Computed values

| formula | symmetry | theory | result |
|---|---|---|---|
| Mg5CdTe3Se3 | Pmm2, #25 | PBEsol | G_VRH 34.38 GPa; Hill-averaged Young's modulus 85.75 GPa; frequency of the highest optical mode at Γ in the computed cell 267.8 cm^-1; Poisson's ratio (Voigt–Reuss–Hill average) 0.247; longitudinal sound velocity vl (polycrystalline) 4.496 km s⁻¹; isotropic aggregate VS 2.606 km s⁻¹ |
| Mg7S2Se2Te3 | C2/m, #12 | MACE-MPA-0 (machine-learned potential) | G_VRH 32.39 GPa; Hill-averaged Young's modulus 80.45 GPa; Poisson's ratio (Voigt–Reuss–Hill average) 0.242; longitudinal sound velocity vl (polycrystalline) 4.825 km s⁻¹; isotropic aggregate VS 2.816 km s⁻¹; elastic Debye temperature θD 329.4 K |
| Zr2Co intermetallic | I4/mmm, #139 | EAM (force field) | G_VRH 42.63 GPa; Hill-averaged Young's modulus 114.5 GPa; elastic stiffness constant C11 150.0 GPa; elastic stiffness constant C12 97.57 GPa; elastic stiffness constant C13 110.8 GPa; elastic stiffness constant C33 155.9 GPa |
| aluminum gallium telluride (AlGaTe3) | Cmc2_1, #36 | PET-OMat-S+D3(BJ) (machine-learned potential) | G_VRH 15.55 GPa; Hill-averaged Young's modulus 40.01 GPa; Poisson's ratio (Voigt–Reuss–Hill average) 0.286 |